Calculated properties

At the SevenNet-0 (machine-learned potential) level, Cd2Ge2N3Cl3 (space group R3) shows a shear modulus (Hill average) of 19.65 GPa, a Young's modulus (Hill average) of 53.15 GPa, an elastic constant C11 of 159.1 GPa, an elastic constant C12 of 84.17 GPa, an elastic constant C13 of 18.01 GPa and an elastic constant C33 of 66.04 GPa.

At the SevenNet-0 (machine-learned potential) level, GaInY2O6 (space group P-6m2) shows a shear modulus (Hill average) of 56.23 GPa, a Young's modulus (Hill average) of 149.9 GPa, an elastic constant C11 of 217.8 GPa, an elastic constant C12 of 119.9 GPa, an elastic constant C13 of 118.8 GPa and an elastic constant C33 of 201.0 GPa.

According to PET-OMat-S (machine-learned potential), chalcopyrite LiInS2 (space group I-42d) has a shear modulus (Hill average) of 17.48 GPa, a Young's modulus (Hill average) of 45.29 GPa, an elastic constant C11 of 49.54 GPa, an elastic constant C12 of 27.26 GPa, an elastic constant C13 of 31.30 GPa and an elastic constant C33 of 54.16 GPa.

According to PET-OMAD-S (machine-learned potential), AuSbTeSe (space group R3m) has a shear modulus (Hill average) of 22.45 GPa, a Young's modulus (Hill average) of 61.38 GPa, an elastic constant C11 of 112.0 GPa, an elastic constant C12 of 61.92 GPa, an elastic constant C13 of 65.70 GPa and an elastic constant C33 of 86.76 GPa.